DFT results

formula; space group; method; cell volume per atom [Å^3/atom]
Zr3SiO; Cmcm, No. 63; DFT-r2SCAN; 16.5
La4Fe3IrSi4; P-4m2, No. 115; DFT-r2SCAN; 20.6